Simulation summary

monoclinic hafnia, interstitial cobalt atom, spin magnetic moments of 1 and 0 μB in charge states 0 and -1, respectively / HISS (remark: a lower electronic state was found; such barriers missed their lab check, and real ones can be far lower) / classical capture barrier from the configuration-coordinate curves (electron capture at charge 0): 0.06 eV / Marcus capture barrier (electron capture at charge 0): 0.06 eV
hydrogen diffusing along a symmetric Σ3 (112)[11̄0] tilt boundary in FCC rhodium / DFT-r2SCAN (remark: this method missed its lab check) / segregation energy from its most stable site in bulk Rh (negative if bound): -0.28 eV